Calculated properties

## CaTi3O(PO4)3 (P21/m)
r²SCAN+U results
⟨q$_{Bader}$⟩(Ca): 1.69 e
⟨q$_{Bader}$⟩(Ti): 2.13 e
⟨q$_{Bader}$⟩(P): 3.89 e
⟨q$_{Bader}$⟩(O): -1.52 e